DFT results

compound, space group, case, functional, remark, result, lab value
GeSe2, No. 43, "+2.25% biaxial strain in the (001) plane, other dimensions held", DFT (PBE), doubtful, hole mass (harmonic mean over directions) 2.632 m_e, -
In2GaScN4, Pm, on the lattice of In2GaAlN4, rSCAN, -, hole mass (harmonic mean over directions) 0.493 m_e, -
GaInN2, No. 156, -3% biaxial strain in the (11-20) plane, DFT (PBE), doubtful: the gap is so narrow that the bands may be inverted, hole mass (harmonic mean over directions) 0.146 m_e, -
MoSeTe, -, "sheet, +3.6% biaxial strain in its plane", DFT (r2SCAN), -, "hole mass (harmonic mean over directions) 2.625 m_e; energy relative to the unstrained cell 30.94 meV/atom; mean in-plane stress, positive in tension 3.886 N/m", -
BiSb5Te9, -, sheet, LAK, -, hole mass (harmonic mean over directions) 0.499 m_e, -
CdY2Se4, No. 227, -, RPBE, -, hole mass (harmonic mean over directions) 0.361 m_e, -
GaB3N4, No. 12, -, rev-vdW-DF2, -, hole mass (harmonic mean over directions) 0.810 m_e, -
Mg3Cd5Te8, Pm, -, DFT (PBE), -, hole mass (harmonic mean over directions) 0.246 m_e; energy relative to the Amm2 order with 54% unlike pairs -0.174 meV/atom, -
ScLaCaO4, No. 107, -, DFT (LDA), doubtful, hole mass (harmonic mean over directions) 1.557 m_e, -
GeSi2N4, No. 11, "+1% uniaxial strain along [001], other dimensions held", GFN1-xTB (tight binding), -, "hole mass (harmonic mean over directions) 2.129 m_e; energy relative to the unstrained cell 1.037 meV/atom; uniaxial stress, positive in tension 2.795 GPa", -
Sc4Y3N7, No. 12, -, mBJ, -, hole mass (harmonic mean over directions) 0.405 m_e, -
TiZrMn2O6, No. 146, -, PBE+U, doubtful, hole mass (harmonic mean over directions) 2.391 m_e, -
SnTi2Ba3O9, No. 35, -, DFT (r2SCAN), doubtful, hole mass (harmonic mean over directions) 1.183 m_e, -
HfTi3O8, P2/m, -1% biaxial strain in the (100) plane, GFN1-xTB (tight binding), -, "hole mass (harmonic mean over directions) 0.923 m_e; energy relative to the unstrained cell 1.403 meV/atom; mean in-plane stress, positive in tension -2.244 GPa", -
CrO3, No. 40, "-3.6% biaxial strain in the (001) plane, other dimensions held", DFT (PBE), doubtful, hole mass (harmonic mean over directions) 2.342 m_e, -
AlBN2, No. 160, "+1% uniaxial strain along [0001], other dimensions held", SCAN, doubtful, hole mass (harmonic mean over directions) 0.673 m_e, -
InAl2AsP2, Cm, -, r2SCAN+D4, -, hole mass (harmonic mean over directions) 0.293 m_e, -
Ta2ScYO8, No. 3, "+1.6% biaxial strain in the (001) plane, other dimensions held", DFT (PBE), doubtful, hole mass (harmonic mean over directions) 2.443 m_e, -
SnCdO2, No. 129, at 1 GPa, r2SCAN+rVV10, -, hole mass (harmonic mean over directions) 0.606 m_e, -
GdLaO3, No. 156, -, DFT (r2SCAN), -, hole mass (harmonic mean over directions) 1.281 m_e; largest spin moment on one atom 6.755 μB, -
AuAsO2, R-3m, -, DFT (r2SCAN), -, hole mass (harmonic mean over directions) 1.368 m_e, -
Mo4SSe5Te2, No. 156, -, PBE+D3(BJ), -, hole mass (harmonic mean over directions) 0.992 m_e, -
ZnCdTe2, No. 160, -1.2% biaxial strain in the (0001) plane, DFT (PBE), -, "hole mass (harmonic mean over directions) 0.158 m_e; energy relative to the unstrained cell 2.437 meV/atom; mean in-plane stress, positive in tension -0.906 GPa", -
Hf2ZrSnS8, P-42m, at 5 GPa, GLLB-SC, doubtful, hole mass (harmonic mean over directions) 0.782 m_e, -
anatase TiO2, I41/amd, +0.5% biaxial strain in the (110) plane, GFN1-xTB (tight binding), doubtful, hole mass (harmonic mean over directions) 1.220 m_e, "unstrained TiO2 (anatase, I41/amd): hole mass = 0.8 m_e"
LiScH2F2, No. 160, -, PBE+D3(BJ), -, hole mass (harmonic mean over directions) 1.895 m_e, -
PtZrS2Se2, -, "two-dimensional crystal, +0.75% uniaxial strain in its plane, at right angles to a shortest lattice vector", GFN1-xTB (tight binding), -, "hole mass (harmonic mean over directions) 2.683 m_e; energy relative to the unstrained cell 0.189 meV/atom; uniaxial stress, positive in tension 0.220 N/m", -
GaYCaO4, No. 107, -, mBJ, -, hole mass (harmonic mean over directions) 1.711 m_e, -
GeTiO3, No. 221, -, DFT (r2SCAN), doubtful, hole mass (harmonic mean over directions) 1.441 m_e, -
MnLi6O4, No. 186, -, DFT (PBEsol), doubtful, hole mass (harmonic mean over directions) 6.250 m_e, -
InScN2, P4/mmm, -, DFT (PBE), doubtful, hole mass (harmonic mean over directions) 0.542 m_e, -
ZnMg3S3Se, No. 25, -2% biaxial strain in the (001) plane, DFT (PBE), doubtful, hole mass (harmonic mean over directions) 0.862 m_e, -